Crystal	Space group	Case	Theory	Depth of the defect donor level from the conduction band edge (HSE06 hybrid functional) [eV]	Distance of the deepest charge transition level from the closer band edge, calculated with HSE06 [eV]
rhombohedral Bi3ScS6	R-3	W_Sc	the study of a defect in HSE06 (in r2SCAN+rVV10's lattice)	1.02	1.02